compound; space group; system; functional; remark; result
In₃Se₂S₂(110) surface; No. 12; thickness t = 14.8 Å; r2SCAN+rVV10; -; surface energy 0.5 J/m²
Zr₂Ni₇(001) surface; No. 12; thickness t = 11.9 Å; DFT-HSE06; -; calculated band gap 0.0 eV
PbSe₂ (lead diselenide); No. 140; sulfur dopant on a selenium site, on 1 of 16 sublattice sites; DFT-r2SCAN; -; calculated gap between filled and empty levels 0.051 eV
InGa₂P₃; No. 31; neutral gallium-on-phosphorus antisite (next to 1 Ga and 3 In), 24-atom host supercell; DFT-r2SCAN; doubtful; "net spin moment of the cell 0.222 μB; largest spin moment on one atom 0.027 μB"
Bi₂STeI₂; -; neutral bismuth vacancy (next to 3 I, 2 S and 1 Te) in a sheet, 36-atom host supercell; r2SCAN+D4; doubtful; ionization potential 5.8 eV
Ag₇Al₃(110) surface; No. 25; thickness t = 9.4 Å; DFT (LDA); -; density of states within about 0.2 eV of the Fermi level 0.335 states/eV per atom
ordered Hf₀.₅Ti₀.₅SiO₄; No. 8; neutral oxygen vacancy (site 2 of 8), 36-atom host supercell; DFT-r2SCAN; doubtful; "calculated widest gap near the Fermi level 2.333 eV; calculated gap between filled and empty levels 0.169 eV"
CsRb₂LaF₆(010) surface; No. 12; thickness t = 10.5 Å; vdW-DF3-opt1; -; ionization potential 7.2 eV
AgCuAl(100) surface; No. 107; thickness t = 7.8 Å; DFT (LDA); -; work function 4.4 eV
SiS₂ (silicon disulfide); No. 14; iodine dopant on a sulfur site (site 2 of 2), on 1 of 24 sublattice sites; r2SCAN+D4; -; "net spin moment of the cell 1 μB; largest spin moment on one atom 0.263 μB"
Ti₂Pt₂NiCuAl₂; No. 115; gallium dopant on a nickel site, on 1 of 4 sublattice sites; DFT-PBEsol; -; density of states within about 0.4 eV of the Fermi level 0.565 states/eV per atom
Zr₃Ta₄C₇; No. 12; titanium dopant on a zirconium site (site 1 of 2), on 1 of 9 sublattice sites; optB88-vdW; doubtful: it includes the strain energy of another functional's geometry; substitution energy 0.3 eV
In5GaP5As; P3m1; Ge substituting for P (site 4 of 5), 1 in 20; DFT-HSE06; doubtful: it includes the strain energy of another functional's geometry; substitution energy 1.7 eV
AuIn₈(100) surface; No. 139; thickness t = 9.8 Å; DFT-r2SCAN; -; surface energy 0.3 J/m²
MoN (molybdenum mononitride); No. 156; germanium dopant on a molybdenum site, on 1 of 18 sublattice sites; DFT-r2SCAN; -; substitution energy 2.5 eV
Mn₂AlSi; -; thin film exposing the (100) face, film thickness ~8 Å, plane indexed on the ordered lattice, Zn replacing the outermost Al atoms; DFT-HSE06; doubtful; work function 4.5 eV